Calculated properties

Al (Fm-3m), Cu-S pair (Cu on Al's site and S off-centre on a vacant Al site), 108-site supercell | RPBE on rescaled r2SCAN geometries (remark: not checked against measurements; may include binding to the vacancy beside S; may not be converged with the k-mesh; only an order of magnitude, with no vibrational entropy) | log10 of the equilibrium association constant K = [XY]/([X][Y]) in dilute solution at 100 °C (pair and free-solute concentrations per host atom): 1.5 | log10 of the equilibrium association constant K = [XY]/([X][Y]) in dilute solution at 400 °C (pair and free-solute concentrations per host atom): 1.3
Mo (molybdenum) (Im-3m), Ru_Mo + N_i defect complex, supercell with 108 lattice sites | r2SCAN (remark: not checked against measurements; the interaction reaches far, so further shells and periodic images may matter; only an order of magnitude, with no vibrational entropy) | log10 of the equilibrium association constant K = [XY]/([X][Y]) in dilute solution at 100 °C (pair and free-solute concentrations per host atom): 3.7 | log10 of the equilibrium association constant K = [XY]/([X][Y]) in dilute solution at 400 °C (pair and free-solute concentrations per host atom): 2.4